compound; symmetry; case; method; remark; result
V2IrC; -; film with its surfaces parallel to the (11-20) planes, thickness ≈ 7 Å, indices referred to the ordered cell, Ru substituted for the outermost Ir; optB88-vdW; -; density of states within about 0.2 eV of the Fermi level 0.855 states/eV per atom
MgV5Ru6; -; (001) film, about 13 Å thick ({110} on the underlying cubic axes), with Os for the outermost Ru; vdW-DF3-opt1; -; density of states within about 0.2 eV of the Fermi level 0.837 states/eV per atom
Mg3Zn2In; No. 123; (110)-oriented surface, 6.9 Å slab; LDA (VWN); doubtful; density of states within about 0.2 eV of the Fermi level 0.367 states/eV per atom
Si2C; I-4m2; -; r2SCAN; -; density of states within about 0.2 eV of the Fermi level 0.112 states/eV per atom
Ti2TaCo3; No. 123; -; WC; -; density of states within about 0.2 eV of the Fermi level 0.926 states/eV per atom
Nb4Mo; -; film with its surfaces parallel to the (110) planes, t_film ≈ 10 Å, surface ∥ parent {310}_cubic, outermost Nb → W; PBEsol; -; density of states within about 0.2 eV of the Fermi level 1.142 states/eV per atom
CaMgAu2; No. 166; (11-20)-oriented surface, 9.3 Å slab; PBEsol; -; density of states within about 0.2 eV of the Fermi level 0.432 states/eV per atom
Pt3Ni4; No. 160; (11-20)-oriented surface, 6.6 Å slab; PBEsol; -; "density of states within about 0.2 eV of the Fermi level 1.703 states/eV per atom; spin polarisation near the Fermi level -54.29 %; largest spin moment on one atom 0.887 μB"
MnCo; No. 51; (100)-oriented surface, 11.6 Å slab; PBEsol; -; density of states within about 0.2 eV of the Fermi level 1.287 states/eV per atom
AgSbSe3; No. 12; (100)-oriented surface, 13.6 Å slab; LDA; -; density of states within about 0.2 eV of the Fermi level 0.587 states/eV per atom
Pt3Ag2; I4/mmm; (110) surface, 7.8 Å film; TASK; -; density of states within about 0.2 eV of the Fermi level 0.747 states/eV per atom
BaYPt2P2; No. 164; (11-20)-oriented surface, 8.2 Å slab; r2SCAN+D3(BJ)-ATM+SOC; doubtful; density of states within about 0.2 eV of the Fermi level 0.661 states/eV per atom
ScPd5Ag2; No. 139; (100)-oriented surface, 6.0 Å slab; r2SCAN; doubtful; density of states within about 0.2 eV of the Fermi level 0.422 states/eV per atom
Au3GaSn; No. 11; (010)-oriented surface, 6.3 Å slab; r2SCAN; doubtful; density of states within about 0.2 eV of the Fermi level 0.352 states/eV per atom
Hf3C2O; No. 12; (100)-oriented surface, 9.7 Å slab; PBEsol; -; density of states within about 0.2 eV of the Fermi level 0.476 states/eV per atom
Nb4B2SnS; No. 187; (11-20)-oriented surface, 4.9 Å slab; LDA; -; density of states within about 0.2 eV of the Fermi level 0.628 states/eV per atom
ZrGe; No. 63; (010)-oriented surface, 10.1 Å slab; HSE06; -; density of states within about 0.2 eV of the Fermi level 0.491 states/eV per atom
La3Bi2S; P-3m1; (11-20) surface, 8.9 Å film; r2SCAN; -; density of states within about 0.2 eV of the Fermi level 0.390 states/eV per atom
D024 ZrPt3; P63/mmc; (0001) surface, 20.8 Å film; r2SCAN+D3(BJ)+SOC; -; density of states within about 0.2 eV of the Fermi level 0.305 states/eV per atom
Sc2HfIr3; No. 123; -; PBEsol; -; density of states within about 0.2 eV of the Fermi level 0.372 states/eV per atom
Zr2AuAg; No. 139; (100)-oriented surface, 10.6 Å slab; HISS; -; density of states within about 0.2 eV of the Fermi level 0.889 states/eV per atom
ScAuSi; No. 187; (11-20)-oriented surface, 4.2 Å slab; r2SCAN; -; density of states within about 0.2 eV of the Fermi level 0.731 states/eV per atom
Hf2Nb2CN2; No. 44; (100)-oriented surface, 8.8 Å slab; r2SCAN; -; density of states within about 0.2 eV of the Fermi level 0.427 states/eV per atom
PdZnIn4; P4/mmm; -; r2SCAN; -; density of states within about 0.2 eV of the Fermi level 0.340 states/eV per atom